Calculated properties

## thermal ALD of CuAl2 on Al-terminated θ-CuAl2(001) from Cu(hfac)(vtms), then AlH(CH3)2, doses: 10 Pa for 2 s then 100 Pa for 10 s, with 5 s purges, hfac: hexafluoroacetylacetonate, vtms: vinyltrimethylsilane, SiC5H12
a mean-field microkinetic model on rev-vdW-DF2 (worse than guessing on published processes) results
remark: this model missed its lab check; the model has no sink for the precursor's carbon, so any that stays limits growth; saturation is unsure, as dense layers rebuild the surface; the cycles deposit an excess of the co-reactant's metal, off the film's composition, with solid Al2O3 favoured; the co-reactant alone keeps depositing its own metal
net areal density of Cu atoms added per cycle at 300 °C: 0.67 atoms/nm²

## thermal Cu(hfac)2/(CH3)2NNH2 ALD process for Cu on Cu(111), doses: 10 Pa for 2 s then 100 Pa for 10 s, with 5 s purges, hfac: hexafluoroacetylacetonate
a mean-field microkinetic model on optB88-vdW//rev-vdW-DF2 (worse than guessing on published processes) results
remark: this model missed its lab check; the precursor already loosens a ligand as it lands; the model has no sink for the precursor's carbon, so any that stays limits growth; no growth of Cu, with solid C favoured; that may be false, as this functional puts deposition too far uphill
net areal density of Cu atoms added per cycle at 300 °C: 0.012 atoms/nm²